DFT results

Cd3Zn3S4Se2 in C2; DFT (LDA); mean electron mass 0.09 electron masses
Sc₃AuO₆ in P1̄; r2SCAN+D3(BJ); mean electron mass 1.78 electron masses
BaSr₃S₂H₄ in Cm; DFT-r2SCAN (remark: doubtful); mean electron mass 0.66 electron masses
BaSrCa2Sb2O in I4mm; DFT-r2SCAN; mean electron mass 0.21 electron masses
InAl₂P₂As in P6₃mc; DFT-HSE06; mean electron mass 0.37 electron masses
BaPbCu₄O₄ in I4̄m2; SG4; mean electron mass 0.88 electron masses
CsMgTlCl₆ in P312; HLE16; mean electron mass 2.37 electron masses
Cd₈ZrTi₃O₁₆ in P2; DFT-r2SCAN; mean electron mass 0.41 electron masses
KNa₂GaH₆ in Fm3̄m; PBEsol+D3(BJ); mean electron mass 0.34 electron masses
AgZnPO₄ in I4̄; DFT-PBEsol; mean electron mass 0.41 electron masses
SnWMoS6 in Cm, sheet, 1 layer; rVV10 (remark: doubtful: the gap is so narrow that the bands may be inverted); mean electron mass 0.55 electron masses
Sr₂Ca₂Mg₂P₂BiSb in Cm; DFT-r2SCAN; mean electron mass 0.34 electron masses